Calculated properties

NiSnCl6 (P-31c); HSE06; calculated minimum direct band gap: 4.18 eV; calculated band-gap energy (incl. SOC): 4.17 eV
C13H13NO2 (Cc); r²SCAN+rVV10 shifted to the HSE06 gap; direct optical absorption onset E_onset at 1 μm⁻¹: 4.67 eV; calculated optical absorption onset relative to Eg: 0.04 eV; direct optical absorption onset E_onset at 10 μm⁻¹: 4.71 eV; coefficient of direct absorption for 589 nm light: 0.00 per μm; limiting efficiency of a 0.5-micrometre-thick solar cell based on the direct absorption spectrum: 0.0 %